First-principles data

| Formula | Symmetry | System | Method | Result | expt. |
|---|---|---|---|---|---|
| Li2BeTe2 | I-42d, No. 122 | - | r²SCAN | density 4.26 g/cm³; energy above competing phases 77 meV/atom; cohesive energy 3.13 eV/atom | - |
| Ba2OsO5 | Pnma, No. 62 | spin polarisation off | r²SCAN | density 7.57 g/cm³; cohesive energy 5.53 eV/atom; states at Fermi level 0.822 per eV per atom | - |
| molybdenum trioxide | R3, No. 146 | - | r2SCAN+rVV10 | density 3.49 g/cm³; energy above competing phases 52 meV/atom; cohesive energy 5.68 eV/atom | MoO3 (molybdite, Pnma): density = 4.72 g/cm³ (calculated from X-ray cell); MoO3 (orthorhombic, Pnma): cohesive energy = 2136 kJ/mol (atomization energy at 0 K) |
| AlWO4 | C2/m, No. 12 | - | r2SCAN+U+rVV10 | density 7.72 g/cm³; energy above competing phases -30 meV/atom | density = 7.69 g/cm³ (single crystal) |